DFT results

According to ωB97M-V//PBE0-D3(BJ), the gas-phase reaction Mo(acac)3 + NH3 → Mo(NH2)(acac)2 + Hacac (acac: acetylacetonato) (remark: not checked against measurements; the saddle lies below the separated products; the barrier from the reactants' complex may be much higher) has an enthalpy of activation, ΔH‡, at T = 298 K for a single step, with separated reactants as the zero of enthalpy of 131.2 kJ/mol, an activation Gibbs energy ΔG‡ at 298 K and 1 bar for a single step, with separated reactants as the zero of energy of 171 kJ/mol, an activation Gibbs energy ΔG‡ at 500 K and 1 bar for a single step, with separated reactants as the zero of energy of 200 kJ/mol and an activation Gibbs energy ΔG‡ at 700 K and 1 bar for a single step, with separated reactants as the zero of energy of 228 kJ/mol. According to r²SCAN-D4//PBE0-D3(BJ), the gas-phase reaction SeCl2 + NH3 → SeCl(NH2) + HCl (remark: not checked against measurements; the saddle lies below the separated products; the barrier from the reactants' complex may be much higher) has an enthalpy of activation, ΔH‡, at T = 298 K for a single step, with separated reactants as the zero of enthalpy of -4.9 kJ/mol.